Simulation summary

Crystal	Symmetry	System	Theory	Remark	Result
Ga<sub>6</sub>AlAsSb<sub>6</sub>	Imm2	-0.5% uniaxial strain along [100]	r²SCAN	-	lowest optical phonon at the zone centre (negative if imaginary) 40.84 cm⁻¹
AlB2P3	P3m1	on the lattice of AlB2As3	r²SCAN	-	lowest optical phonon at the zone centre (negative if imaginary) 135.9 cm⁻¹
HfTiAu<sub>2</sub>	P4mm	-1.5% biaxial strain in the (001) plane	PET-MAD-S 1.6 (machine-learned potential)	-	lowest optical phonon at the zone centre (negative if imaginary) 99.85 cm⁻¹
ScZr<sub>2</sub>MgN	P4/mmm	-	SG4	-	lowest optical phonon at the zone centre (negative if imaginary) 183.4 cm⁻¹
AuIrO<sub>2</sub>	P6<sub>3</sub>/mmc	on the lattice of AuAlO2	MACE-MPA-0 (machine-learned potential)	-	lowest optical phonon at the zone centre (negative if imaginary) 26.17 cm⁻¹
InGa3AsBi3	Amm2	-	GAM	-	lowest optical phonon at the zone centre (negative if imaginary) 29.18 cm⁻¹
Ti<sub>2</sub>PtPdGa<sub>2</sub>	P-6m2	-	PBEsol	-	lowest optical phonon at the zone centre (negative if imaginary) 81.35 cm⁻¹; resistivity from phonons at 300 K (in the basal plane) 46.38 μΩ cm; resistivity from phonons at 300 K (along c) 14.55 μΩ cm; electron-phonon coupling constant λ 0.522; electrons' mean free path at 300 K 3.954 nm
wolframite-type nickel tungstate	-	-	HISS	not the ground state	lowest optical phonon at the zone centre (negative if imaginary) 101.7 cm⁻¹
Cd<sub>2</sub>HgBe<sub>2</sub>Se<sub>5</sub>	R3m	-	SevenNet-0+D3(BJ) (machine-learned potential)	-	lowest optical phonon at the zone centre (negative if imaginary) 15.89 cm⁻¹
Ge<sub>3</sub>C	R3m	-	GFN1-xTB (tight binding)	-	lowest optical phonon at the zone centre (negative if imaginary) 62.61 cm⁻¹
V<sub>6</sub>Mo	R-3	+3% biaxial strain in the (0001) plane	MACE-MPA-0 (machine-learned potential)	-	lowest optical phonon at the zone centre (negative if imaginary) 154.4 cm⁻¹
chromium tetraboride	Immm	+1.6% biaxial strain in the (001) plane, other dimensions held	r²SCAN	-	lowest optical phonon at the zone centre (negative if imaginary) 344.1 cm⁻¹
InGaPSb	Pmm2	on the lattice of InGaAsSb	r²SCAN	-	lowest optical phonon at the zone centre (negative if imaginary) 38.96 cm⁻¹
wurtzite MgSe	P63mc	-1.5% biaxial strain in the (10-10) plane	PET-OMat-S (machine-learned potential)	-	lowest optical phonon at the zone centre (negative if imaginary) 56.59 cm⁻¹
ZnHgSn2P3Sb	P1	-	PET-OMAD-S (machine-learned potential)	-	lowest optical phonon at the zone centre (negative if imaginary) 43.22 cm⁻¹
LaTiNi<sub>2</sub>Zn	I-4m2	-	SevenNet-l3i5 (machine-learned potential)	-	lowest optical phonon at the zone centre (negative if imaginary) 85.14 cm⁻¹